Calculated properties

- half-Heusler ZrCoSb (F-43m): r²SCAN isochoric specific heat at 298 K 0.256 J/(g K)
- orthorhombic SrCaMgSbP (No. 36): r²SCAN+rVV10 isochoric specific heat at 298 K 0.384 J/(g K)
- Li2MoO3(TeO3) (P21/c): r²SCAN isochoric specific heat at 298 K 0.558 J/(g K)
- orthorhombic CdBeO$_{2}$ (No. 33): r²SCAN isochoric specific heat at 298 K 0.453 J/(g K)
- monoclinic BaLaBS$_{4}$ (No. 11): r²SCAN isochoric specific heat at 298 K 0.365 J/(g K)
- Ba2Nb2O7 (Cmc21): r²SCAN isochoric specific heat at 298 K 0.382 J/(g K)
- calcite LuBO$_{3}$: r²SCAN isochoric specific heat at 298 K 0.346 J/(g K)
- orthorhombic K$_{2}$SnO$_{2}$ (No. 19): r²SCAN isochoric specific heat at 298 K 0.483 J/(g K)
- monoclinic FeSb$_{2}$Se$_{4}$ (No. 12): r²SCAN+rVV10 isochoric specific heat at 298 K 0.274 J/(g K)
- orthorhombic BaYAgTe$_{2}$Se (No. 63): r²SCAN+rVV10 isochoric specific heat at 298 K 0.219 J/(g K)
- anhydrite-type NaClO$_{4}$: r²SCAN isochoric specific heat at 298 K 0.825 J/(g K)
- rhombohedral Sr$_{6}$Mn$_{5}$O$_{15}$ (No. 155): r²SCAN+U isochoric specific heat at 298 K 0.493 J/(g K)
- MgSc2S4 (Fd-3m): r²SCAN isochoric specific heat at 298 K 0.642 J/(g K)
- orthorhombic SrP$_{8}$N$_{14}$ (No. 63): r²SCAN isochoric specific heat at 298 K 0.585 J/(g K)
- BaSrLaBiO6 (Pc): r²SCAN isochoric specific heat at 298 K 0.317 J/(g K)
- monoclinic K$_{2}$MoO$_{4}$ (No. 12): r²SCAN isochoric specific heat at 298 K 0.587 J/(g K)
- rhombohedral KErTe$_{2}$ (No. 166): r²SCAN+rVV10 isochoric specific heat at 298 K 0.211 J/(g K)
- tetragonal ordered AgGa$_{0.5}$Al$_{0.5}$S$_{2}$ (No. 82): r²SCAN isochoric specific heat at 298 K 0.404 J/(g K)
- K2AgSb (Cmcm): r²SCAN+rVV10 isochoric specific heat at 298 K 0.317 J/(g K)
- SrI2-type EuI$_{2}$: r²SCAN+rVV10 isochoric specific heat at 298 K 0.182 J/(g K)
- hexagonal CaAs$_{2}$O$_{6}$ (No. 193): r²SCAN isochoric specific heat at 298 K 0.539 J/(g K)
- La₃ZnAlS₇ (P6₃, #173): r²SCAN isochoric specific heat at 298 K 0.371 J/(g K)
- orthorhombic MnGaAlO$_{4}$ (No. 63): r²SCAN+U isochoric specific heat at 298 K 0.588 J/(g K)
- AgCd2GaS4 (I-42m): r²SCAN isochoric specific heat at 298 K 0.345 J/(g K)
- Ca3AsP (P21/c): r²SCAN+rVV10 isochoric specific heat at 298 K 0.517 J/(g K)
- rhombohedral La$_{4}$Ge$_{3}$S$_{12}$ (No. 161): r²SCAN isochoric specific heat at 298 K 0.372 J/(g K)
- rhombohedral MnSO$_{3}$ (No. 148): r²SCAN+U isochoric specific heat at 298 K 0.667 J/(g K)
- monoclinic InSbSe (No. 6): r²SCAN+rVV10 isochoric specific heat at 298 K 0.229 J/(g K)
- monoclinic NiCr$_{2}$S$_{4}$ (No. 12): r²SCAN isochoric specific heat at 298 K 0.530 J/(g K)
- monoclinic Tl$_{2}$VBr$_{2}$Cl$_{4}$ (No. 12): r²SCAN+U+rVV10 isochoric specific heat at 298 K 0.281 J/(g K)
- TaON (I41md): r²SCAN isochoric specific heat at 298 K 0.260 J/(g K)
- SnGeO4 (Cmmm): r²SCAN isochoric specific heat at 298 K 0.418 J/(g K)